Simulation summary

GaSc3InN5 in Imm2
functional: PET-OMAD-S (machine-learned potential)
bulk modulus: 198 GPa

Mg2ZrRh4In in P4/mmm
functional: PET-OMat-S (machine-learned potential)
bulk modulus: 140 GPa

Si5C3Ge2 in Imm2
functional: r2SCAN meta-GGA
remark: doubtful: it relaxed to a cell whose proportions differ from the given one's by over 8%
bulk modulus: 134 GPa

Nb2Mo4IrPt in Pm
functional: DFT (PBEsol)
bulk modulus: 270 GPa

Pt5Zn in P4/mmm
functional: DFT (PBEsol)
bulk modulus: 257 GPa

CaYAgZn in F-43m
functional: DFT (PBEsol)
bulk modulus: 56 GPa

TaNi2In in Fm-3m
functional: HSE06 hybrid DFT
bulk modulus: 192 GPa

Ti5Pt3 in P-4m2
functional: DFT (PBEsol)
bulk modulus: 194 GPa